{"formula": "Ba3MgCd2O6", "sg": "No. 5", "xc": "CAM-B3LYP", "G_Hill [GPa]": 29.07, "E_VRH [GPa]": 77.69, "maximum zone-centre vibrational frequency of the computational cell [cm-1]": 605.3, "ΔH_mix relative to BaMgO2 (P3121) and BaCdO2 (P3121) [meV atom⁻¹]": 3.978, "Poisson's ratio (Voigt–Reuss–Hill average)": 0.336, "polycrystalline longitudinal sound velocity [km s⁻¹]": 4.594}
{"formula": "Ti4CN3", "sg": "No. 139", "xc": "PET-OMat-S (machine-learned potential)", "G_Hill [GPa]": 176.4, "E_VRH [GPa]": 432.1, "elastic stiffness constant C11 [GPa]": 534.9, "elastic stiffness constant C12 [GPa]": 130.0, "elastic stiffness constant C13 [GPa]": 133.7, "elastic stiffness constant C33 [GPa]": 494.7}
{"formula": "LiCaZnF6", "sg": "No. 149", "xc": "PET-MAD-S 1.6 (machine-learned potential)", "G_Hill [GPa]": 33.91, "E_VRH [GPa]": 86.81, "elastic stiffness constant C11 [GPa]": 106.6, "elastic stiffness constant C12 [GPa]": 44.58, "elastic stiffness constant C13 [GPa]": 47.78, "elastic stiffness constant C33 [GPa]": 98.44}
{"formula": "Ta4Pd", "sg": "No. 69", "xc": "EAM (force field)", "remark": "doubtful: it relaxed to a cell whose proportions differ from the given one's by over 8%", "G_Hill [GPa]": 55.37, "E_VRH [GPa]": 150.6, "Poisson's ratio (Voigt–Reuss–Hill average)": 0.360, "polycrystalline longitudinal sound velocity [km s⁻¹]": 4.031, "isotropic aggregate VS [km s⁻¹]": 1.886, "θD from elastic constants [K]": 242.5}
{"formula": "Zn2SiO4", "sg": "No. 164", "xc": "PET-OMAD-S (machine-learned potential)", "G_Hill [GPa]": 30.23, "E_VRH [GPa]": 84.48, "elastic stiffness constant C11 [GPa]": 153.7, "elastic stiffness constant C12 [GPa]": 128.0, "elastic stiffness constant C13 [GPa]": 95.08, "elastic stiffness constant C33 [GPa]": 327.4}
{"formula": "Sc2TiPtN", "sg": "No. 123", "xc": "PET-OMat-S (machine-learned potential)", "G_Hill [GPa]": 68.64, "E_VRH [GPa]": 177.3, "elastic stiffness constant C11 [GPa]": 220.1, "elastic stiffness constant C12 [GPa]": 75.58, "elastic stiffness constant C13 [GPa]": 108.6, "elastic stiffness constant C33 [GPa]": 264.9}
{"formula": "CaCdAl8O14", "sg": "No. 5", "xc": "PBE0", "G_Hill [GPa]": 50.32, "E_VRH [GPa]": 133.9, "maximum zone-centre vibrational frequency of the computational cell [cm-1]": 934.0, "Poisson's ratio (Voigt–Reuss–Hill average)": 0.330, "polycrystalline longitudinal sound velocity [km s⁻¹]": 7.715, "isotropic aggregate VS [km s⁻¹]": 3.885}
{"formula": "ScRuNiZn", "sg": "No. 47", "xc": "PET-OMat-S (machine-learned potential)", "G_Hill [GPa]": 57.78, "E_VRH [GPa]": 152.2, "Poisson's ratio (Voigt–Reuss–Hill average)": 0.317, "polycrystalline longitudinal sound velocity [km s⁻¹]": 5.258, "isotropic aggregate VS [km s⁻¹]": 2.722, "θD from elastic constants [K]": 373.1}
{"formula": "Ti4MoIr3", "sg": "I4/mmm", "xc": "PET-OMat-S (machine-learned potential)", "G_Hill [GPa]": 84.89, "E_VRH [GPa]": 224.4, "elastic stiffness constant C11 [GPa]": 330.0, "elastic stiffness constant C12 [GPa]": 142.2, "elastic stiffness constant C13 [GPa]": 148.4, "elastic stiffness constant C33 [GPa]": 348.8}
{"formula": "Mn5Al3", "sg": "No. 229", "xc": "MACE-MPA-0 (machine-learned potential)", "G_Hill [GPa]": 66.22, "E_VRH [GPa]": 164.9, "elastic stiffness constant C11 [GPa]": 141.3, "elastic stiffness constant C12 [GPa]": 90.89, "elastic stiffness constant C44 [GPa]": 123.5, "Poisson's ratio (Voigt–Reuss–Hill average)": 0.245}
{"formula": "Zr4Pt4PbGeSn2", "sg": "No. 8", "xc": "PET-OMAD-S (machine-learned potential)", "G_Hill [GPa]": 59.00, "E_VRH [GPa]": 154.6, "maximum zone-centre vibrational frequency of the computational cell [cm-1]": 225.9, "Poisson's ratio (Voigt–Reuss–Hill average)": 0.310, "polycrystalline longitudinal sound velocity [km s⁻¹]": 4.413, "isotropic aggregate VS [km s⁻¹]": 2.315}
{"formula": "Cs2Mg2CuAgSe4", "sg": "No. 12", "xc": "PBEsol", "G_Hill [GPa]": 10.49, "E_VRH [GPa]": 27.08, "maximum zone-centre vibrational frequency of the computational cell [cm-1]": 335.8, "Poisson's ratio (Voigt–Reuss–Hill average)": 0.290, "polycrystalline longitudinal sound velocity [km s⁻¹]": 2.752, "isotropic aggregate VS [km s⁻¹]": 1.495}
{"formula": "W2Cu", "sg": "No. 69", "xc": "PET-OMAD-S (machine-learned potential)", "G_Hill [GPa]": 76.24, "E_VRH [GPa]": 207.0, "Poisson's ratio (Voigt–Reuss–Hill average)": 0.357, "polycrystalline longitudinal sound velocity [km s⁻¹]": 4.557, "isotropic aggregate VS [km s⁻¹]": 2.146, "θD from elastic constants [K]": 295.4}
{"formula": "cotunnite-type CaF2", "xc": "PET-OMAD-S (machine-learned potential)", "G_Hill [GPa]": 31.70, "E_VRH [GPa]": 83.48, "ΔE vs. fluorite phase [meV atom⁻¹]": 42.59, "Poisson's ratio (Voigt–Reuss–Hill average)": 0.317, "polycrystalline longitudinal sound velocity [km s⁻¹]": 5.772, "isotropic aggregate VS [km s⁻¹]": 2.990, "lab value": "CaF2 (Fm-3m): Young's modulus = 110 GPa; CaF2 (fluorite, Fm-3m): shear modulus = 42.4 GPa (298 K, Voigt-Reuss-Hill average), Poisson's ratio = 0.29 (isotropic polycrystal average), longitudinal speed of sound = 6.68 km/s, transverse speed of sound = 3.66 km/s (polycrystal)"}
{"formula": "HfNb2TiC4", "sg": "No. 10", "xc": "PET-OMat-S (machine-learned potential)", "G_Hill [GPa]": 173.4, "E_VRH [GPa]": 426.0, "Poisson's ratio (Voigt–Reuss–Hill average)": 0.228, "polycrystalline longitudinal sound velocity [km s⁻¹]": 7.663, "isotropic aggregate VS [km s⁻¹]": 4.550, "θD from elastic constants [K]": 666.5}
{"formula": "Li5CuO4", "sg": "C2/m", "xc": "PBEsol", "G_Hill [GPa]": 45.44, "E_VRH [GPa]": 115.5, "Poisson's ratio (Voigt–Reuss–Hill average)": 0.271, "polycrystalline longitudinal sound velocity [km s⁻¹]": 7.090, "isotropic aggregate VS [km s⁻¹]": 3.974}
{"formula": "TaNiSb", "sg": "No. 194", "xc": "PBEsol", "G_Hill [GPa]": 46.42, "E_VRH [GPa]": 128.4, "Drude ħω_p (rms average over x, y and z) [eV]": 3.446, "unscreened plasma energy in the basal plane [eV]": 3.467, "mean ρ0 × λ over crystal directions [10⁻¹⁶ Ω m²]": 14.21, "ab-plane ρ × λ [10⁻¹⁶ Ω m²]": 13.78}
{"formula": "Rb2Ag2ThO4", "sg": "No. 12", "xc": "SevenNet-l3i5 (machine-learned potential)", "G_Hill [GPa]": 18.25, "E_VRH [GPa]": 48.55, "Poisson's ratio (Voigt–Reuss–Hill average)": 0.330, "polycrystalline longitudinal sound velocity [km s⁻¹]": 3.408, "isotropic aggregate VS [km s⁻¹]": 1.717, "θD from elastic constants [K]": 210.0}
{"formula": "SrCa3Bi6", "sg": "No. 5", "xc": "MACE-MPA-0 (machine-learned potential)", "G_Hill [GPa]": 13.93, "E_VRH [GPa]": 36.90, "maximum zone-centre vibrational frequency of the computational cell [cm-1]": 145.9, "ΔH_mix relative to Ca2Bi3 (Immm) and Sr2Bi3 (Immm) [meV atom⁻¹]": 1.029, "Poisson's ratio (Voigt–Reuss–Hill average)": 0.324, "polycrystalline longitudinal sound velocity [km s⁻¹]": 2.760}
{"formula": "TiSn3C4", "sg": "No. 160", "xc": "PET-OMat-S (machine-learned potential)", "G_Hill [GPa]": 69.58, "E_VRH [GPa]": 177.0, "elastic stiffness constant C11 [GPa]": 252.3, "elastic stiffness constant C12 [GPa]": 80.69, "elastic stiffness constant C13 [GPa]": 62.81, "elastic stiffness constant C33 [GPa]": 248.2}
{"formula": "TaRuZnNi", "sg": "No. 47", "xc": "MACE-MPA-0 (machine-learned potential)", "G_Hill [GPa]": 67.26, "E_VRH [GPa]": 182.1, "Poisson's ratio (Voigt–Reuss–Hill average)": 0.354, "polycrystalline longitudinal sound velocity [km s⁻¹]": 4.966, "isotropic aggregate VS [km s⁻¹]": 2.363, "θD from elastic constants [K]": 328.4}
{"formula": "gamma-CuI", "case": "at 2 GPa", "xc": "PBEsol", "G_Hill [GPa]": 16.04, "E_VRH [GPa]": 44.24, "elastic stiffness constant C11 [GPa]": 73.26, "elastic stiffness constant C12 [GPa]": 55.15, "elastic stiffness constant C44 [GPa]": 23.51, "lab value": "CuI (sphalerite, F-43m) at ambient pressure: C11 = 45.1 GPa, C12 = 30.7 GPa, C44 = 18.2 GPa"}
{"formula": "MgCd3Zn3Se7", "sg": "No. 160", "xc": "PET-OMat-S (machine-learned potential)", "G_Hill [GPa]": 19.12, "E_VRH [GPa]": 50.61, "elastic stiffness constant C11 [GPa]": 76.10, "elastic stiffness constant C12 [GPa]": 33.78, "elastic stiffness constant C13 [GPa]": 30.43, "elastic stiffness constant C33 [GPa]": 88.91}
{"formula": "Zn3AsI3", "sg": "Pm", "xc": "PET-OMAD-S (machine-learned potential)", "G_Hill [GPa]": 14.88, "E_VRH [GPa]": 37.50, "Poisson's ratio (Voigt–Reuss–Hill average)": 0.260, "polycrystalline longitudinal sound velocity [km s⁻¹]": 2.992, "isotropic aggregate VS [km s⁻¹]": 1.703, "θD from elastic constants [K]": 181.1}
{"formula": "Sc2AlP", "sg": "No. 63", "xc": "PET-OMat-S (machine-learned potential)", "G_Hill [GPa]": 46.15, "E_VRH [GPa]": 116.1, "Poisson's ratio (Voigt–Reuss–Hill average)": 0.258, "polycrystalline longitudinal sound velocity [km s⁻¹]": 6.787, "isotropic aggregate VS [km s⁻¹]": 3.877, "θD from elastic constants [K]": 472.6}
{"formula": "PtS2Cl2", "sg": "No. 12", "xc": "rVV10", "G_Hill [GPa]": 21.33, "E_VRH [GPa]": 54.05, "Poisson's ratio (Voigt–Reuss–Hill average)": 0.267}
{"formula": "In2Ga2PSbAs2", "sg": "No. 6", "xc": "PBEsol", "G_Hill [GPa]": 31.02, "E_VRH [GPa]": 79.22, "Poisson's ratio (Voigt–Reuss–Hill average)": 0.277, "Vickers hardness HV from an empirical formula [GPa]": 4.685, "polycrystalline longitudinal sound velocity [km s⁻¹]": 4.336, "isotropic aggregate VS [km s⁻¹]": 2.409}
{"formula": "Zr3Ti3SiAs2", "sg": "P-62m", "xc": "SevenNet-0 (machine-learned potential)", "G_Hill [GPa]": 28.96, "E_VRH [GPa]": 80.58, "elastic stiffness constant C11 [GPa]": 154.9, "elastic stiffness constant C12 [GPa]": 99.94, "elastic stiffness constant C13 [GPa]": 109.5, "elastic stiffness constant C33 [GPa]": 164.2}
{"formula": "Be4IrTl", "sg": "No. 216", "xc": "PET-OMAD-S (machine-learned potential)", "G_Hill [GPa]": 74.66, "E_VRH [GPa]": 193.6, "elastic stiffness constant C11 [GPa]": 264.5, "elastic stiffness constant C12 [GPa]": 105.5, "elastic stiffness constant C44 [GPa]": 71.59, "Poisson's ratio (Voigt–Reuss–Hill average)": 0.296}
{"formula": "LaInAl", "sg": "No. 194", "xc": "PET-OMat-S (machine-learned potential)", "G_Hill [GPa]": 36.61, "E_VRH [GPa]": 89.26, "elastic stiffness constant C11 [GPa]": 121.4, "elastic stiffness constant C12 [GPa]": 31.37, "elastic stiffness constant C13 [GPa]": 40.16, "elastic stiffness constant C33 [GPa]": 50.88}
{"formula": "Zr2InC", "sg": "R3m", "xc": "PET-OMAD-S (machine-learned potential)", "G_Hill [GPa]": 70.43, "E_VRH [GPa]": 174.2, "elastic stiffness constant C11 [GPa]": 217.4, "elastic stiffness constant C12 [GPa]": 63.15, "elastic stiffness constant C13 [GPa]": 56.65, "elastic stiffness constant C33 [GPa]": 204.2}
{"formula": "Hf2LiIn", "sg": "No. 123", "xc": "PET-OMat-S (machine-learned potential)", "G_Hill [GPa]": 33.76, "E_VRH [GPa]": 88.71, "elastic stiffness constant C11 [GPa]": 94.69, "elastic stiffness constant C12 [GPa]": 69.43, "elastic stiffness constant C13 [GPa]": 70.33, "elastic stiffness constant C33 [GPa]": 107.6}